Simulation summary

Compound & Space group & Case & Theory & Remark & Marcus barrier for electron capture in charge state +2 [eV] \\
\hline
alpha-quartz GeO2 & P3121, no. 152 & S-on-O substitution, total magnetic moment 0 μB for q = +2 and 1 μB for q = +1, metastable configuration at q = +2 & HISS & the same atoms are lower as another defect; a lower electronic state was found; other motions may carry the capture; one vibration describes it poorly; such barriers missed their lab check, and real ones can be far lower & 0.32 \\